Calculated properties

NbW3S6Se2 [P-6m2], neutral antisite Se on the S sublattice (site 1 of 3), 36-atom cell / hybrid DFT (HSE06) / N(E) within ~0.4 eV of E_F 0.172 states/eV per atom
IrPtGe2 [P2_1/m] / PET-MAD-S 1.6 (machine-learned potential) / minimum optical phonon frequency ω_min at the Γ point (imaginary modes negative) 58.45 cm^-1